Within r²SCAN+rVV10 shifted to the HSE06 gap, tetragonal Sr8Bi5Cl (space group I-4) is found to have a long-wavelength refractive index of 3.08, an ion-clamped dielectric constant of 9.49, a refractive index at a wavelength of 589 nm of 4.08, a birefringence in the long-wavelength limit of 0.058, a birefringence value (Δn) at λ = 589 nm of 0.160 and a direct absorption edge (α = 1 μm⁻¹) of 1.16 eV.